DFT results

| Formula | Space group | System | Theory | Remark | Electron affinity (EA) [eV] | experimental value |
|---|---|---|---|---|---|---|
| MgBaS₂(100) | Pmmn, #59 | film 12.5 angstroms in thickness | GGA-PBEsol | - | 2.15 | - |
| InScS₂(112̄0) | R3̄m, #166 | film 7.4 angstroms in thickness | LAK | - | 3.48 | - |
| CdZnS2 | Pmn21 | (110) surface, 10.2 Å film | rev-vdW-DF2 | - | 4.24 | - |
| ordered AlP₀.₈Sb₀.₂(010) | Cm, #8 | film 4.0 angstroms in thickness | r2SCAN meta-GGA | - | 3.62 | - |
| ordered PtS₀.₅Se₁.₅ | Cm, #8 | two-dimensional (2D) nanosheet, layer count 2 | HSE06+D3(BJ) | doubtful: this k-mesh is coarse for a metal | 4.78 | - |
| YLiS₂(001) | I4₁/amd, #141 | film 11.0 angstroms in thickness | EV93 | - | 2.42 | - |
| ReWS₄ | P1̄, #2 | two-dimensional (2D) nanosheet, layer count 2 | r2SCAN meta-GGA | - | 5.76 | - |
| NbSeSI₂ | P1̄, #2 | two-dimensional (2D) nanosheet, layer count 2 | HSE06+D3 | - | 3.49 | - |
| BiRuPb₂O₆ | - | (001)-oriented slab, around 8 Å in thickness, indices relative to the ordered structure's axes, outermost Pb exchanged for Sn | HSE06 hybrid DFT | doubtful | 4.58 | - |
| CdAlAsSe | R3m | (11-20) surface, 8.2 Å film | PBEsol+D3(BJ) | - | 4.01 | - |
| InSbGeTe₄ | - | two-dimensional (2D) nanosheet | HSE06 hybrid DFT | doubtful | 4.29 | - |
| SnAlBaH(112̄0) | P3m1, #156 | film 11.4 angstroms in thickness | r2SCAN+rVV10 | - | 3.37 | - |
| CoPSe | Pca21 | (010) surface, 11.1 Å film | r2SCAN meta-GGA | - | 4.65 | - |
| NbSr₂N₃(001) | C2/c, #15 | film 6.2 angstroms in thickness | GGA-PBEsol | - | 2.30 | - |
| AgNa₄I₅(112̄0) | R3̄m, #166 | film 4.5 angstroms in thickness | HSE12 | - | 2.18 | - |
| Ti₂GeO₆(110) | C2/c, #15 | film 7.7 angstroms in thickness | GGA-PBEsol | - | 4.36 | - |
| ordered AgAlS₀.₅Se₁.₅(100) | C2, #5 | film 16.3 angstroms in thickness | TASK | - | 3.76 | - |
| PtZrSSe₃ | Pm, #6 | two-dimensional (2D) nanosheet, layer count 3 | optB86b-vdW | doubtful | 4.87 | - |
| CdTlAsBr₆(112̄0) | P312, #149 | film 10.4 angstroms in thickness | HSE06 hybrid DFT | - | 3.12 | - |
| Ca2B2SiO7 | P-421m | (100) surface, 10.6 Å film | r2SCAN meta-GGA | - | 0.87 | - |
| RbKSe5 | Cm | (010) surface, 12.6 Å film | HSE06 hybrid DFT | doubtful: the cells may differ in a second way, such as a distortion that only some of them made, so their differences needn't come from the stated change | 3.02 | - |
| h-BN | - | two-dimensional (2D) nanosheet, layer count 2 | rMGGAC | - | 0.66 | BN (cubic, F-43m): electron affinity -0.3 eV |
| BiSr₄Te₂Br(100) | I4/mmm, #139 | film 6.6 angstroms in thickness | HISS+SOC | - | 2.11 | - |
| In2Ga2P3As | - | (11-20) film, about 10 Å thick (on the ordered crystal's own axes) | HSE06 hybrid DFT | - | 3.51 | - |
| Si | P21/m | (010) surface, 5.8 Å film, hydrogen-capped | r2SCAN meta-GGA | - | 2.87 | - |
| CuScSrTe₃(010) | P2₁/m, #11 | film 10.5 angstroms in thickness | optB88-vdW | - | 3.95 | - |
| BiSrO₂Br(010) | P2₁/m, #11 | film 8.5 angstroms in thickness | TASK | - | 1.31 | - |
| BiAlCa₂O₆(010) | P2₁/c, #14 | film 5.6 angstroms in thickness | HSE06 hybrid DFT | - | 3.59 | - |
| Rb₂TeAt₆(101) | I4/m, #87 | film 13.5 angstroms in thickness | MS1 | - | 4.17 | - |
| ZnMg₂N₂(110) | I4/mmm, #139 | film 13.3 angstroms in thickness | HSE03 | - | 3.13 | - |
| ordered MoS₁.₅Te₀.₅ | P2/m, #10 | two-dimensional (2D) nanosheet, layer count 3 | SCAN+rVV10 | doubtful | 4.84 | - |
| V₂O₅ | P2₁/c, #14 | two-dimensional (2D) nanosheet, layer count 2 | r2SCAN+rVV10 | - | 6.38 | V2O5 (Pmmn): electron affinity 6.46 eV |